r2SCAN+rVV10 predicts that polar orthorhombic (Pca21) ZrO2 with Nd on 6.25% of the cation sites and compensating vacancies on 1.56% of the O sites ((111) film at +2% biaxial strain, one quasi-random Zr30Nd2O63 cell, uniform polarization reversal through the tetragonal structure) (remark: not checked against measurements; the tetragonal structure is distorted) has an energy of the polarization-reversed state with respect to the starting state, for a fixed dopant arrangement of 23.9 meV per formula unit, a half the switched polarization along c of 40.9 μC cm⁻² and an out-of-plane component of the spontaneous polarization (P_s) of 23.2 μC cm⁻².
DFT-LDA gives polar orthorhombic (Pca21) HfO2 with Mg on 6.25% of the cation sites and Nb on 12.5% of the cation sites (stress-free, one quasi-random Hf26Nb4Mg2O64 cell, uniform polarization reversal with the polar and spacer layers swapping roles) (remark: not checked against measurements) an energy of the polarization-reversed state with respect to the starting state, for a fixed dopant arrangement of 2.2 meV per formula unit and a half the switched polarization along c of 56.7 μC cm⁻².
DFT-LDA predicts that polar orthorhombic (Pca21) Hf0.75Zr0.25O2 with Ga on 6.25% of the cation sites and compensating vacancies on 1.56% of the O sites (stress-free, one quasi-random Hf23Zr7Ga2O63 cell, uniform polarization reversal with the polar and spacer layers swapping roles) (remark: not checked against measurements) has an energy of the polarization-reversed state with respect to the starting state, for a fixed dopant arrangement of 22.7 meV per formula unit and a half the switched polarization along c of 49.0 μC cm⁻².
DFT-LDA gives polar orthorhombic (Pca21) Hf0.5Zr0.5O2 with Ce on 12.5% of the cation sites ((001) film at -2% biaxial strain, one quasi-random Hf14Zr14Ce4O64 cell, uniform polarization reversal with oxygen crossing the cation planes, through Pbcm) (remark: not checked against measurements) an energy of the polarization-reversed state with respect to the starting state, for a fixed dopant arrangement of 0.1 meV per formula unit and a half the switched polarization along c of 72.7 μC cm⁻².